crystal, space group, functional, formation energy [eV per atom]
La3Bi7, "Cmmm, no. 65", PET-MAD-S 1.6 (machine-learned potential), -0.74